DFT results

Crystal; Space group; Theory; ΔH_mix relative to Si3N4 (P63/m) and Ge3N4 (P63/m) [meV/atom]
ordered Si0.5Ge2.5N4; Pm, #6; PBEsol; 8.893